First-principles data

At the MACE-MPA-0 (machine-learned potential) level, Al2 C1 Fe6 (space group P4/mmm) shows a c44 of 138.1 GPa, a Poisson's ratio (Hill) of 0.299, a speed of sound (longitudinal, polycrystalline) of 6.938 km/s, a transverse sound velocity vt of the polycrystalline aggregate of 3.713 km/s and a Debye temperature ΘD from the average sound velocity of 555.4 K.